| Compound | Symmetry | System | Functional | Remark | Result |
|---|---|---|---|---|---|
| amorphous In-Ga-Zn oxide (In:Ga:Zn = 3:1:2) | - | In atom (with a share of the trapped electrons; neighbours O at 2.12, 2.13, 2.14 and 2.29 Å; nearest metal Ga at 2.64 Å; 1.69 Å from the defect) at an O vacancy (charge 0; the missing O was bonded to 2 In, 1 Ga and 1 Zn; nearest metals In at 1.7 Å, Ga at 1.8 Å, In at 2.7 Å, Zn at 2.7 Å and Ga at 3.6 Å) | r²SCAN | such values missed their lab check, which had only other elements; a learned potential made the glass | ¹¹⁵In quadrupole coupling C_Q (eQV_zz/h) -163 MHz; quadrupolar asymmetry 0.88 |
| clean NiSi(010) (Pnma setting, b the shortest axis) | - | surface Ni atom (bonded to 4 Si, and to N of the adsorbate; 0.7 Å above the adsorbate-free surface's top heavy atom) beside intact adsorbed Ta(NtBu)(NEt2)3, coverage 0.44 per nm² | PBEsol ΔSCF on r²SCAN+rVV10 geometries | its lab check passed, but had no case like this; the thin slab distorts; the surface is metastable, as it has a lower form | Ni 2p3/2 BE shift from the substrate signal -0.66 eV |
| Zn on W's site in amorphous WSi2 | - | mean over sites | r²SCAN | not checked against measurements; a learned potential made the glass | substitutional formation energy referenced to bulk Zn and bulk W 1.52 eV |
| perovskite-type BaZrO3 in which tin replaces 4 of the zirconium atoms in 8 formula units | - | one quasi-random cell, stress-free, space group P2/m, pseudocubic axes a ≤ b ≤ c | GGA-PBEsol | the same calculation in r2SCAN+rVV10 missed its lab check; its symmetry isn't settled | soft-mode wavenumber along a 112 1/cm; soft-mode frequency (E ∥ b) 112 1/cm; c-axis soft-mode frequency 113 1/cm; relative contribution of the soft mode to the lattice dielectric constant along a 0.46; fraction of the b-axis ionic permittivity due to the soft mode 0.44; fractional soft-mode contribution to ε_ion along c 0.46 |
| substitutional In on an Hf site near the amorphous HfO2/amorphous In3GaZn2O8 interface | - | 5.6 Å into the amorphous HfO2 from interface 2, at a site bonded to 6 O, Fermi level at the VBM of amorphous In3GaZn2O8, against tetragonal In and hcp Hf | HISS | one site in one model; a hybrid's energy for a metal is a doubtful reference; not checked against measurements | formation energy of the defect with charge q = +1 6.02 eV; formation energy of the defect with charge q = 0 7.90 eV; formation energy of the defect with charge q = -1 9.53 eV |
| HfO2 | Pca21 | Mg on Hf's site next to Mg on Hf's site, charge -1, spin 1/2, about C1 symmetry, nucleus: Hf with 7 O at 2.04 to 2.30 Å, 2.3 Å from the atom with the most spin | HSE | this charge is never the stable one; the electron may be partly the host's own | local spin population from Voronoi analysis -0.005 electrons; integrated d spin density inside the atomic PAW sphere -0.005 electrons |
| orthorhombic Hf0.5Zr0.5O2 between TiN(111) electrodes with 5.6 more O per nm² | - | O atom (bonded to 1 Al at 1.78 Å, 1 Hf at 2.10 Å and 1 Zr at 2.22 Å; bonded to the added Al; 3.7 Å into the orthorhombic Hf0.5Zr0.5O2 from the electrode's outer plane that the polarization points away from) at Al on Zr's site (3.1 Å into the orthorhombic Hf0.5Zr0.5O2 from the electrode's outer plane that the polarization points away from) in a stack | PBEsol ΔSCF on r²SCAN geometries | atoms' shifts narrowly missed their lab check; one small model of the interface; the oxide has a head-to-head domain wall; the shift's zero is unsure by a few tenths of an eV | O 1s BE shift with respect to the mean pristine orthorhombic Hf0.5Zr0.5O2 line between 3 and 5.5 Å from the metal -0.37 eV; initial-state part of the O 1s shift (relative to the mean line 3 to 5.5 Å from the metal in the orthorhombic Hf0.5Zr0.5O2 without the defect) -0.68 eV; final-state (screening) part of the O 1s shift (relative to the mean line 3 to 5.5 Å from the metal in the orthorhombic Hf0.5Zr0.5O2 without the defect) 0.31 eV |
| F/AlN(0001) at θ = 0.75 F per surface Al | - | surface Al atom (bonded to 3 N; 1.8 Å below the adsorbate-free surface's top heavy atom; one of 2 alike) beside intact adsorbed aniline, coverage 1.00 per nm² | r²SCAN ΔSCF on r²SCAN+rVV10 geometries | its lab check passed, but had no case like this; the slab has an unscreened polarization field; a bond of the surface opens | final-state component of the Al 2p3/2 CLS (referenced to the substrate line) -0.06 eV |